Simulation summary

Compound  System  Theory  Remark  Result
monoclinic hafnia  F-F pair (F_{O}–F_{O}), charge -1, spin 1/2, on the O site with 3 Hf at a mean 2.08 Å and the O site with 3 Hf at a mean 2.08 Å, about C1 symmetry, nucleus: O with 4 Hf at 2.13 to 2.19 Å, 2.18 Å from the atom with the most spin  DD-PBE0 on HSE06 geometries  the sign means little, as η is near 1  ¹⁷O NQCC -1.09 MHz
the aqueous cleavage of the Ge-Ge bond of GeH3-GeH3 (a cluster model of germanium) by water  3 further explicit waters, in pure water, direct path with no adduct  ωB97M-V/C-PCM//B3LYP-D4  this method missed its lab check; the change with temperature is unreliable; rough, as its top isn't a saddle; ωB97M-V's barriers for Ge and SiGe are far above those from measured etch rates  lg(k/s⁻¹) per bond from Eyring theory in pure H2O at 80 °C -15.4; lg(k/s⁻¹) per bond from Eyring theory in pure H2O at 160 °C -11.3
hydroxylated monoclinic ZrO₂(1̄11) facet bearing 4.5 bridging OH groups per square nanometer  reaction Ru(chd)(CO)3 → Ru(chd)(CO)2* + CO (Ru(chd)(CO)3 = tricarbonyl(1,3-cyclohexadiene)ruthenium), in-plane cell area 1.33 nm²  r²SCAN+rVV10  -  product-state length of the newly formed Ru–O bond 2.25 Å
amorphous In-Ga-Zn oxide (In:Ga:Zn = 1:2:1)  O atom (bonded to 2 In, 1 Ga and 1 Zn; 3.50 Å from the defect) at an O vacancy holding one H (charge +1; as H on metal; the missing O was bonded to 2 In and 1 Ga; nearest metals In at 2.0 Å, In at 2.1 Å, Ga at 3.0 Å, In at 3.3 Å and Zn at 3.3 Å)  r2SCAN meta-GGA  such values missed their lab check; a learned potential made the glass  C_Q (e²qQ/h) of ¹⁷O -2.08 MHz; EFG tensor asymmetry 0.72